[MS-B86bl] GeSi2Ti3Zr3 (space group #189) (remark: doubtful: it includes the strain energy of another functional's geometry): energy of formation = -0.79 eV per atom
[DFT-PBEsol] Er2Mg (space group #139), (001) face, thickness t = 13.2 Å: work function = 2.92 eV